Simulation summary

Formula	Space group	Case	Theory	Remark	Result
ThRuSi$_3$	I4mm	-	r2SCAN	-	average DOS within approximately ±0.2 eV of the Fermi level 0.337 states/eV per atom
(100)-oriented ZrRu$_2$Si$_2$ surface	I4/mmm	film thickness 8.1 Å	vdW-DF2	-	average DOS within approximately ±0.2 eV of the Fermi level 0.631 states/eV per atom
(100)-oriented La$_3$B$_2$N$_4$ surface	Immm	film thickness 5.4 Å	r2SCAN+SOC	doubtful: the cells may differ in a second way, such as a distortion that only some of them made, so their differences needn't come from the stated change	average DOS within approximately ±0.2 eV of the Fermi level 0.367 states/eV per atom
Ru$_2$Co$_3$	C2/m	-	LDA	-	average DOS within approximately ±0.2 eV of the Fermi level 1.597 states/eV per atom; spin polarization P close to the Fermi level -6.66 %; largest on-site spin moment 0.833 μB